TiPt3 [I4/mmm, No. 139], with the lattice vectors of TiAl3 by LDA => calculated bandgap energy 0.00 eV
MgCdSSe [P3m1], at 8 GPa by GGA-PBEsol => lowest zone-centre optic mode frequency (negative when imaginary) 24.48 cm^-1
CsAcSe2 [P63/mmc], +0.8% biaxial strain in the (11-20) plane by GGA-PBEsol => volume per atom 37.6 Å³/atom
ordered Ge0.5Si0.5C [R3m, No. 160], +1% [0001] uniaxial strain by r²SCAN => volume per atom 11.7 Å³/atom
Cu3AsSe4 [I-42m, No. 121], under +3% shear between [110] and [001] by PET-MAD-S 1.6 (machine-learned potential) (remark: without LO-TO splitting) => highest Γ-point phonon frequency 223 cm^-1
LiZn2ScSe4 [I-42m], at 1 GPa by HSE06 (remark: without LO-TO splitting) => highest Γ-point phonon frequency 360 cm^-1
Sc3In2GaN6 [P2/m, No. 10] by r²SCAN => D_calc 6.191 g/cc, average nearest-neighbor distance ⟨d_NN⟩ 2.232 Å, unit-cell parameter a 5.569 Å, b-axis length 3.183 Å, lattice parameter c 7.841 Å, ∠(a, c) of the conventional cell 90.59 deg
TiNbSe [P4/nmm] by rVV10 => volume per atom 19.2 Å³/atom
Y4Ti4Sn3Ge [I4mm, No. 107] by GGA-PBEsol => D_calc 5.986 g/cc, average nearest-neighbor distance ⟨d_NN⟩ 2.875 Å, unit-cell parameter a 5.897 Å, lattice parameter c 15.57 Å, mean distance between the tin site and the 9 closest atoms 2.983 Å
Zr2CdC [P63/mmc], on the lattice of Zr2InC by r²SCAN => average nearest-neighbor distance ⟨d_NN⟩ 2.523 Å, mean distance between the cadmium site and the 12 closest atoms 3.271 Å
RbPbSbCl6 [P312, No. 149] by PBEsol+D3 (remark: doubtful: it relaxed to a cell whose proportions differ from the given one's by over 8%) => bulk modulus K 17 GPa
copper(II) orthovanadate [P-1, No. 2] by GGA-PBEsol (remark: doubtful: it relaxed to a cell whose proportions differ from the given one's by over 8%) => net magnetic moment μ 0.08 μB/atom
LaYGaGe [Amm2, No. 38] by HSE06 => shear sound speed (polycrystalline) 2.788 km/s, θ_D from the mean sound velocity 312.1 K
Ga5N4P [Imm2, No. 44] by HSE06 => heat of formation -0.40 eV per atom
AlB2N3 [Cm, No. 8], +2% biaxial strain parallel to (001), zero out-of-plane strain by HSE06+BSE => real part of the complex refractive index at 589 nm with excitonic effects 2.336
Cd4ZnS4Te [I-4m2, No. 119] by Stillinger-Weber (force field) => volume per atom 25.3 Å³/atom